Simulation summary

Compound; Case; Method; Remark; Result
Si(100)-(2×1), with one H on each dimer atom, then modified (added HCl: 2.5 per nm²); recoil ejection of Cl from the surface, kick along the outward normal to the Cl atom, which has 1 Cl-Si bond to the surface and is outermost, 1.18 nm² cell at 0 K, one trajectory after a recoil of 4.792 eV; r²SCAN molecular dynamics; -; "gain in potential energy (at 10.2 fs) 0.51 eV; gain in potential energy (at 22.09 fs) 1.38 eV; gain in potential energy (at 35.26 fs) 2.09 eV; gain in potential energy (at 57.26 fs) 2.79 eV; gain in potential energy (at 118.86 fs) 3.38 eV; gain in potential energy (at 190.52 fs) 3.36 eV"
bare W(100); one impact of a neutral 15 eV He atom, incident along the normal, on a line that passes 0.55 Å from W at the top and 1.49 Å from W 1.5 Å below the top, slab at 0 K, depths below the host's highest atom, negative above it; r²SCAN molecular dynamics; one trajectory, not a mean; "gain in potential energy (at 14.3 fs) 1.87 eV; gain in potential energy (at 17 fs) 1.09 eV; gain in potential energy (at 22 fs) 0.34 eV; gain in potential energy (at 27 fs) 0.21 eV; gain in potential energy (at 29.5 fs) 0.20 eV; gain in potential energy (at 34.5 fs) 0.22 eV"
fluorinated m-HfO₂(-111) slab with F coverage of 18.3 nm⁻²; one impact of a neutral 25 eV Ar atom, incident along the normal, aimed at a point 0.1 Å from the middle of the widest gap between the top atoms, on a line that passes 1.73 Å from F 1.0 Å above the top and 1.85 Å from F 0.3 Å above the top, slab at 0 K, depths below the host's highest atom, negative above it; r²SCAN molecular dynamics; one trajectory, not a mean; "gain in potential energy (at 132.7 fs) 9.41 eV; gain in potential energy (at 174.6 fs) 7.56 eV"
Si0.5Ge0.5(100)-(2×1), with one Cl on each dimer atom; recoil ejection of SiCl from the surface, kick along the outward normal to the group SiCl as a whole, which has 1 Si-Si and 2 Si-Ge bonds to the surface and whose Si lies 2.05 Å below the highest atom, 1.22 nm² cell at 0 K, one trajectory after a recoil of 7.958 eV; r²SCAN molecular dynamics; -; "gain in potential energy (at 12.23 fs) 1.12 eV; gain in potential energy (at 23.89 fs) 2.84 eV; gain in potential energy (at 37.22 fs) 4.24 eV; gain in potential energy (at 57.04 fs) 5.10 eV; gain in potential energy (at 74.9 fs) 5.15 eV; gain in potential energy (at 99.19 fs) 5.53 eV"
bare Pt(111); one impact of a neutral 6.8 eV Xe atom, incident at 45° from the normal, on a line that passes 1.59 Å from Pt at the top and 1.69 Å from Pt at the top, slab at 0 K, depths below the host's highest atom, negative above it; r²SCAN molecular dynamics; one trajectory, not a mean; "gain in potential energy (at 1.3 fs) -0.07 eV; gain in potential energy (at 24 fs) -0.11 eV; gain in potential energy (at 44.4 fs) -0.10 eV; gain in potential energy (at 64.9 fs) 0.07 eV; gain in potential energy (at 85.8 fs) 0.62 eV; gain in potential energy (at 108.6 fs) 2.16 eV"
amorphous SiO₂ slab bearing 1.4 free OH groups per square nanometer; one impact of a neutral 25 eV Ar atom, incident along the normal, aimed at a point 0.1 Å from the middle of the widest gap between the top atoms, on a line that passes 0.78 Å from O 3.4 Å below the top and 1.48 Å from Si 3.7 Å below the top, slab at 0 K, depths below the host's highest atom, negative above it; r²SCAN molecular dynamics; "the total energy wasn't well conserved; one trajectory, not a mean; a learned potential made the glass"; "gain in potential energy (at 1.2 fs) -0.03 eV; gain in potential energy (at 7.1 fs) 0.02 eV; gain in potential energy (at 13 fs) 0.36 eV; gain in potential energy (at 19.1 fs) 2.15 eV; gain in potential energy (at 25.6 fs) 7.47 eV; gain in potential energy (at 27.1 fs) 8.15 eV"